Computed values

ScHfCu [P4/nmm] by PET-MAD-S 1.6 (machine-learned potential) -> shear modulus (Hill average) 42.43 GPa, Young's modulus (Hill average) 108.7 GPa, elastic constant C11 132.7 GPa, elastic constant C12 40.99 GPa, elastic constant C13 67.56 GPa, elastic constant C33 126.6 GPa
Cu₄InSb [F4̄3m, cubic], Pb substitutional on Sb, substitution level 1/4 by LDA (remark: doubtful: it includes the strain energy of another functional's geometry) -> substitution energy 0.13 eV